{"formula": "diamond cubic Si", "sg": "Fd-3m", "case": "Ge on Si's site next to interstitial Fe", "xc": "HSE06 hybrid DFT", "E(+1/0) - E_VBM [eV]": 0.76, "E_CBM - E(+1/0) [eV]": 0.38}
{"formula": "CdAs", "sg": "Pbca", "case": "neutral vacant arsenic site, As-rich conditions", "xc": "r2SCAN meta-GGA", "E_form [eV]": 1.8}
{"formula": "orthorhombic PdS2", "sg": "Pbca", "xc": "r2SCAN+rVV10", "S–S nearest-neighbor distance [Å]": 2.09, "nearest-neighbour bond length d(Pd–S) [Å]": 2.33}
{"formula": "Ag2BeGeSe4", "sg": "I-4", "case": "hydrogen interstitial, growth conditions most conducive to defect formation", "xc": "r2SCAN with HSE06 band edges", "formation energy at the VBM for charge state +1 [eV]": 0.73, "formation energy at the VBM for charge state 0 [eV]": 2.25, "formation energy at the VBM for charge state -1 [eV]": 3.14}
{"formula": "Ba2CaF6", "sg": "Immm", "case": "F vacancy, site 4h at 0 0.28 0.5", "xc": "r2SCAN with HSE06 band edges", "remark": "further charges may be stable", "full width at half maximum of the emission band at 300 K for hole capture at charge 0 [eV]": 0.72}
{"formula": "CuZn2GaS4", "sg": "I-42m", "case": "magnesium on the copper site, growth conditions most conducive to defect formation", "xc": "r2SCAN with HSE06 band edges", "ΔHf (EF = E_VBM + Eg/2) [eV]": 0.41}
{"formula": "Sr4Te3S", "sg": "P2/c", "case": "neutral vacant tellurium site, 2f position, fractional coordinates 0.5, 0.87, 0.25, Te-rich chemical potential", "xc": "r2SCAN+rVV10", "ΔEf without atomic relaxation [eV]": 4.62, "change in total magnetic moment [μB]": 0.0}
{"formula": "baddeleyite (ZrO2)", "case": "complex formed by magnesium on the zirconium site and titanium on the zirconium site", "xc": "HSE06 hybrid DFT", "binding energy of the complex (isolated defects minus complex) for (Mg_Zr-Ti_Zr)^{×} formed from Mg_Zr^{×} + Ti_Zr^{×} [eV]": 0.22, "binding energy of the complex (isolated defects minus complex) for (Mg_Zr-Ti_Zr)′′ formed from Mg_Zr′′ + Ti_Zr^{×} [eV]": 0.23, "binding energy of the complex (isolated defects minus complex) for (Mg_Zr-Ti_Zr)′′′ formed from Mg_Zr′′ + Ti_Zr′ [eV]": -0.31}